CoScC2 [P4/nmm]
functional: DFT (r2SCAN)
formation energy: -0.3 eV atom⁻¹

Ac2O3 [Ia-3]
functional: DFT (r2SCAN)
magnetic moment per atom: 0.0 Bohr magnetons per atom